DFT results

hybrid DFT (HSE06) predicts that Cu3MgS2Te2 in C2, No. 5 (remark: doubtful: it includes the strain energy of another functional's geometry) has an energy of mixing from Cu2STe and Mg2STe in the I-42d structure of -6.024 meV/atom.
DFT-PBEsol gives In2Sr3As4 in C2/m, No. 12 a calculated gap between filled and empty levels of 0.079 eV.
TM predicts that VGeO4 in I41md, No. 109 has a hole mass (harmonic mean over directions) of 3.791 m_e and a largest spin moment on one atom of 0.975 μB.
LAK predicts that a Re(W) center in WO3 (tungsten(VI) oxide) in P4/nmm, No. 129 (1/8 substitution) (remark: doubtful: it includes the strain energy of another functional's geometry) has a substitution energy of 2.92 eV.
DFT (r2SCAN) predicts that PtIr3Zr2Si4 in C222, No. 21 has a lattice constant a of 5.611 Å, a lattice constant b of 5.613 Å and a lattice constant c of 10.02 Å.
DFT (LDA) gives a two-dimensional crystal of TlBeSbCl6 in P3, No. 143 (2 ML) (remark: doubtful) an electron affinity of 1.60 eV.
DFT (r2SCAN) predicts that a v(Te)× center (site 5 of 6) in a sheet of Bi5SbSe3Te6 (supercell of 30 atoms) (remark: doubtful) has a calculated widest gap near the Fermi level of 0.383 eV.
DFT (r2SCAN) gives a (11-20) slab of AlGaTi4N2 in P-6m2, No. 187 (7.4 Å thick) a surface energy of 2.33 J/m².
DFT-PBEsol predicts that RhLiNa2H6 in Fm-3m, No. 225 (remark: without LO-TO splitting) has a highest zone-center phonon of 1993 cm⁻¹.
r²SCAN+SOC gives a (100) slab of Tl2CuAgCl6 in I4/mmm, No. 139 (13.7 Å thick) (remark: doubtful) a work function of 6.47 eV.
EAM (force field) gives Pt3Pd2Cu in P-3m1 a lowest optical phonon at the zone centre (negative if imaginary) of 39.97 cm⁻¹.
r²SCAN+SOC predicts that a (11-20) slab of TlBaSb in P63mc, No. 186 (9.7 Å thick) has an ionization energy of 3.43 eV.
DFT-PBEsol predicts that a S(Br) center in MoCs2Br6 in Fm-3m, No. 225 (1/24 substitution) has a density of states within about 0.4 eV of the Fermi level of 0.359 states/eV per atom, a spin polarisation near the Fermi level of 97.96 %, a net spin moment of the cell of 7 μB and a largest spin moment on one atom of 1.547 μB.
DFT-PBEsol gives a (001) slab of Ag2ThNa2Se4 in C2/m, No. 12 (6.9 Å thick) a surface energy of 0.20 J/m².
DFT (r2SCAN) gives a v(O)× center (next to 2 Ti and 1 Zr) in ordered Zr0.5Ti0.5O2 in I41md, No. 109 (supercell of 36 atoms) a mean outward shift of the defect site's first shell of neighbours of 0.345 Å and a largest shift of a host atom of 0.397 Å.
DFT-PBEsol gives a (010) slab of FrSeO2F in P21/m, No. 11 (13.2 Å thick) an electron affinity of 3.26 eV.
optB88-vdW gives a Pb(In) center (site 2 of 3) in In2Pt3 in P63/mmc, No. 194 (1/16 substitution) a density of states within about 0.4 eV of the Fermi level of 0.234 states/eV per atom.
DFT (r2SCAN) gives Ag7Cu2 in P-31m, No. 162 a volume of 16.1 Å³ per atom.
hybrid DFT (HSE06) gives a (100) slab of In4TlI5 in Immm, No. 71 (9.6 Å thick) an ionization energy of 5.34 eV.
DFT (r2SCAN) gives a Sn(P) center in ThBaP2O8 in C2/c, No. 15 (1/8 substitution) a net spin moment of the cell of 1 μB and a largest spin moment on one atom of 0.710 μB.
r²SCAN+rVV10 predicts that the (010) surface of SrCuMnTe3 in P21/m (4.1 Å film) has a magnetic moment of 0.67 μB per atom.
DFT (r2SCAN) predicts that a (100) slab of GaAuMg6 in I4/mmm, No. 139 (7.4 Å thick) has a density of states within about 0.2 eV of the Fermi level of 0.328 states/eV per atom.
DFT (r2SCAN) predicts that CuNb4Si in P4/mcc, No. 124 has a density of states within about 0.4 eV of the Fermi level of 0.823 states/eV per atom.
hybrid DFT (HSE06) predicts that a two-dimensional crystal of Pb5S2I6 in C2/m, No. 12 (3 ML) has an electron effective mass of 0.39 electron masses.
SG4 predicts that a (11-20) slab of HfNbCSn in P-3m1, No. 164 (6.5 Å thick) has a density of states within about 0.2 eV of the Fermi level of 0.668 states/eV per atom.
DFT (r2SCAN) gives a P(C) center in a sheet of CoC4N2H4Cl2 (1/8 substitution) a lattice constant a of 3.618 Å, a lattice constant b of 6.729 Å, a height between the outermost atoms of 4.462 Å, a mean distance from the doped site to its nearest neighbour of 1.414 Å and a change in area per atom of -1.804 %.
WC gives a (100) slab of GaIr2Ti in I4/mmm, No. 139 (4.1 Å thick) (remark: doubtful: it includes the strain energy of another functional's geometry) a surface energy of 2.59 J/m².
DFT (r2SCAN) gives an As(In)× center (site 2 of 6) in AlIn3N2As2 in Pm, No. 6 (supercell of 32 atoms) a density of states within about 0.4 eV of the Fermi level of 0.069 states/eV per atom.
hybrid DFT (HSE06) predicts that Ag3Y2LaMg3 in Amm2, No. 38 has a calculated band gap of 0.00 eV.
DFT (LDA) gives Co3RhLa2As4 in P-4m2, No. 115 a density of states within about 0.4 eV of the Fermi level of 0.659 states/eV per atom, a spin polarisation near the Fermi level of 2.65 % and a largest spin moment on one atom of 0.502 μB.
HSEsol predicts that a (010) slab of Ag5IrCa6 in Cmmm, No. 65 (7.6 Å thick) has a calculated band gap of 0.00 eV.
N12-SX predicts that a (001) slab of ordered Mg0.5Zn0.5Te in Pnma, No. 62 (11.5 Å thick) has a calculated band gap of 2.65 eV.